Computed values

Task: estimate the MGGAC result for Hf4Pd2AgAu5 [I4mm] (I4mm order with 10% unlike pairs).
Answer: calculated band gap 0.0 eV